| Formula | Symmetry | System | Method | Result |
|---|---|---|---|---|
| Ni3Sb | P63/mmc | - | r²SCAN-L | D(E) averaged from about 0.4 eV below to about 0.4 eV above E_F 0.808 states/eV per atom |
| ScInTeSe | Pm | 2 + 2 superlattice | r²SCAN | heat of formation -1.1 eV per atom |